DFT results

Task: estimate the SCAN+rVV10 result for HfAu2 (space group I4/mmm).
Answer: DOS near EF (about ±0.2 eV) 0.435 states/eV per atom and ⟨vF⟩ 3.711 10⁵ m/s